[ωB97X-D3(BJ)] protolytic elimination of HBr from SiH₃Br + H₂ to form SiH₄ in the gas phase: entropy of activation at 298 K with respect to the free reactants (singlet channel, 1 bar standard state) = -104.0 J/(mol K), ΔZPVE from the separated reactants to the singlet TS = 10.3 kJ mol⁻¹
[ωB97X-D3(BJ)] protolytic elimination of H₂ from SiH₂I₂ + (CH₃)₃CNH₂ to form SiHI₂NHC(CH₃)₃ in the gas phase: entropy of activation at 298 K with respect to the free reactants (singlet channel, 1 bar standard state) = -186.5 J/(mol K), ΔZPVE from the separated reactants to the singlet TS = -5.9 kJ mol⁻¹